First-principles data

Calculations on a Ga atom (bonded to 4 O; 2.47 Å from the defect) at interstitial H (charge -1; as a hydroxyl; nearest metals Ga at 2.5 Å, In at 2.6 Å, Zn at 2.8 Å, In at 3.0 Å and In at 3.1 Å) in low-density amorphous InGaZnO₄ (5.24 g/cm³) with r²SCAN (remark: such values missed their lab check; a learned potential made the glass; metals trap two of the electrons, and in HSE06 such forms are almost never as stable as charge +1) yield a C_Q(⁷¹Ga) of 9.2 MHz and an EFG asymmetry parameter η of 0.32.